First-principles data

With HSE06, we obtain for PbLi$_{2}$K$_{2}$O$_{4}$ in C2/m, #12 an average bond length from Li to its 4 closest atoms of 1.951 Å. Calculations on Na2Li2PtO4 in Cm with r2SCAN yield an average bond length from Li to its 4 closest atoms of 2.103 Å and an average bond length from Na to its 4 closest atoms of 2.256 Å. With HSE06, we obtain for Li$_{2}$NaCs$_{2}$Br$_{5}$ in C2/m, #12 an average bond length from Li to its 4 closest atoms of 2.549 Å and an average bond length from Na to its 4 closest atoms of 3.015 Å. Calculations on LiAgHgSiSe4 in Pc with PBEsol yield an average bond length from Li to its 4 closest atoms of 2.516 Å and an average bond length from Ag to its 4 closest atoms of 2.604 Å.